Randomly distributed substitutional In on Al sites in Al₂Cu (I4/mcm) (concentration 9% on the aluminum sublattice, 6.2 per 100 sites overall) was studied in GGA-PBEsol, where its volumetric mass density equals 4.95 g/cm^3 and its volume dilatation referred to a perfect lattice of as many sites (uncertain by no less than 0.5 percentage points) equals 3.4 %.